Simulation summary

At the DFT-r2SCAN level, am-Ta<sub>75</sub>Si<sub>25</sub> (without spin, neighbours within 0.45 Å of the summed covalent radii) (remark: a learned potential made the glass) shows a mean number of Si neighbours of Si of 0.27, a mean number of Ta neighbours of Si of 8.89, a mean number of Si neighbours of Ta of 2.96 and a mean number of Ta neighbours of Ta of 11.14.